r2SCAN+rVV10 predicts that HBr on GaN(0001) with Cl:top-Ga = 3:4 (coverage 0.95 × 10¹⁴ cm⁻², molecular state) (remark: the slab has an unscreened polarization field) has a shortest nonbonded distance from adsorbate H to surface Cl of 2.62 Å and a largest change in Br-H bond length on adsorption of 0.006 Å.